hybrid DFT (HSE06) run on diamond (carbon), Ca_C, neutral (remark: rough, as its electronic state depends on the k-points) finished: on-site force constant of Ca along the softest direction = 20.9 eV/Å², on-site IFC of Ca (intermediate axis) = 32.4 eV/Å², largest eigenvalue of the on-site force-constant matrix of Ca = 64.9 eV/Å²